DFT (r2SCAN) run on Ga2In6PtO8 in Fm-3m, at 300 K finished: frequency at 50% cumulative lattice thermal conductivity = 52 1/cm, frequency at 90% cumulative lattice thermal conductivity = 101 1/cm
r2SCAN+rVV10 run on AlIn2AsSe3 in Cm finished: vibrational free energy F_vib at T = 50 K = 29 meV per atom, vibrational free energy F_vib at T = 100 K = 24 meV per atom, vibrational free energy F_vib at T = 200 K = 1 meV per atom, vibrational free energy F_vib at T = 298 K = -32 meV per atom, vibrational free energy F_vib at T = 600 K = -178 meV per atom, vibrational free energy F_vib at T = 1000 K = -430 meV per atom
DFT (r2SCAN) run on AlCr3B4 in Pmmm finished: square root of the per-axis mean-square displacement (MSD) of Cr at 0 K = 0.035 Å, square root of the per-axis mean-square displacement (MSD) of Al at 0 K = 0.046 Å, square root of the per-axis mean-square displacement (MSD) of B at 0 K = 0.051 Å
HSE06 + spin-orbit coupling run on YKSiS4 in P21, electrons in the conduction band finished: Seebeck coefficient α for a doping density of 1e+18/cm³ at 300 K = -578 μV/K, Seebeck coefficient α for a doping density of 1e+19/cm³ at 300 K = -380 μV/K, Seebeck coefficient α for a doping density of 1e+20/cm³ at 300 K = -185 μV/K, Seebeck coefficient α for a doping density of 1e+21/cm³ at 300 K = -26 μV/K
r2SCAN and HSE06 run on Ba2IrO5 in Pnma finished: highest LO frequency of the IR-active modes = 742 1/cm
DFT (r2SCAN) run on alpha-zirconium oxide phosphate, at 300 K finished: median velocity of phonons carrying heat along the best-conducting direction = 2.9 km s⁻¹, median phonon scattering time for heat-carrying modes in the direction of best heat conduction = 3.0 ps
DFT (r2SCAN) run on V3CrGaSe8 in R3m, at 300 K finished: lattice thermal conductivity along the a axis = 5.9 W/m·K, lattice thermal conductivity along the b axis = 5.9 W/m·K, lattice thermal conductivity along [001] = 5.9 W/m·K
r2SCAN and r2SCAN+rVV10 run on smirnite (Bi2O5Te) (remark: signs depend on the cell's orientation) finished: electronic part of the linear electro-optic coefficient r13 = 0.53 pm/V, electronic part of the linear electro-optic coefficient r42 = -0.53 pm/V, electronic part of the linear electro-optic coefficient r51 = 0.50 pm/V, electronic part of the linear electro-optic coefficient r33 = -0.89 pm/V, electronic part of the linear electro-optic coefficient r23 = -0.55 pm/V
r2SCAN+rVV10 run on UCs2O2Se2 in C2/m, at 300 K finished: cutoff frequency for 50% of the phonon heat transport in 100 nm grains = 41 1/cm, cutoff frequency for 90% of the phonon heat transport in 100 nm grains = 161 1/cm
DFT (r2SCAN) run on YLuO3 in C2 (remark: signs depend on the cell's orientation) finished: e14 coefficient = -0.01 C m⁻², e16 coefficient = -0.04 C m⁻², e21 coefficient = -0.05 C m⁻², e22 coefficient = -0.03 C m⁻², e23 coefficient = -0.03 C m⁻², e25 coefficient = 0.00 C m⁻²
DFT (r2SCAN) run on BiLuO3 in R3c, at 300 K finished: lattice thermal conductivity along the a axis = 3.5 W/m·K, lattice thermal conductivity along the b axis = 3.5 W/m·K, lattice thermal conductivity along [001] = 3.5 W/m·K
r2SCAN + spin-orbit coupling run on V2AgLiO4F4 in P2/c, electrons in the conduction band (remark: The electrons are so heavy that they may hop rather than move in bands, which the calculation assumes) finished: Seebeck coefficient α for a doping density of 1e+18/cm³ at 900 K = -864 μV/K, Seebeck coefficient α for a doping density of 1e+19/cm³ at 900 K = -666 μV/K, Seebeck coefficient α for a doping density of 1e+20/cm³ at 900 K = -467 μV/K, Seebeck coefficient α for a doping density of 1e+21/cm³ at 900 K = -266 μV/K